| Formula | System | Functional | Remark | Result |
|---|---|---|---|---|
| AsH3 on the GaN(0001) surface with 3/4 ML NH2 and 1/4 ML NH3 on the top Ga atoms | molecularly adsorbed at 0.95 per nm² | RPBE-D3//r²SCAN+rVV10 | not checked against measurements; the slab has an unscreened polarization field | adsorption energy, defined as E(adsorbate/surface) − E(surface) − E(free adsorbate) -0.22 eV |
| N2H4 adsorbed on Rh(211) precovered with 1.7 (Cp) per nm² | 1.78 nm² cell | r²SCAN+rVV10//rev-vdW-DF2 | the same calculation in rev-vdW-DF2 missed its lab check on clean surfaces; the search may have missed a lower arrangement of the layer; the slab's lower magnetic state isn't used | energy of adsorption (negative = exothermic) -1.65 eV |
| Ru(CH3)Cp(CO)2 adsorbed on Ru(0001) precovered with 7.5 CO per nm² | surface cell area 1.59 nm² | r²SCAN+rVV10//rev-vdW-DF2 | the same calculation in rev-vdW-DF2 missed its lab check on clean surfaces | energy of adsorption (negative = exothermic) -2.97 eV |